MgSn3S4 in R-3m, on the lattice of MgPb3S4 by r²SCAN => mean distance to the nearest neighbour 2.867 Å, mean distance from the Sn site to its 6 nearest neighbours 2.952 Å
MoCu3S4 in P-43m, on the lattice of MoCu3Se4 by r²SCAN => mean distance to the nearest neighbour 2.317 Å, mean distance from the S site to its 4 nearest neighbours 2.356 Å
C4H8N10O8 in P-1, +3% biaxial strain in the (001) plane, other dimensions held by r²SCAN+D3(BJ) => mean distance to the nearest neighbour 1.198 Å, shortest distance from H to its first shell of neighbours 1.020 Å, longest distance from H to its first shell of neighbours 1.037 Å
Zr2Ti2B3 in C2/m, on the lattice of Zr2Ti2C3 by r²SCAN => mean distance to the nearest neighbour 2.198 Å, mean distance from the B site to its 6 nearest neighbours 2.273 Å
UCoSb in F-43m by PBEsol => mean distance to the nearest neighbour 2.699 Å, lattice constant a 6.233 Å, mean distance from the Co site to its 8 nearest neighbours 2.699 Å
LaCoAlGa in Cmc21, on the lattice of YCoAlGa by PBEsol => mean distance to the nearest neighbour 2.446 Å, mean distance from the La site to its 13 nearest neighbours 3.101 Å
Cu2ZnGeS4 (CZGS) in P-42m, on the lattice of Cu2ZnSnS4 by r²SCAN => mean distance to the nearest neighbour 2.325 Å, mean distance from the Ge site to its 4 nearest neighbours 2.306 Å
Zr4AuC2As in P-6m2, on the lattice of Ti4AuC2As by r²SCAN => mean distance to the nearest neighbour 2.313 Å, mean distance from the Zr site to its 3 nearest neighbours 2.198 Å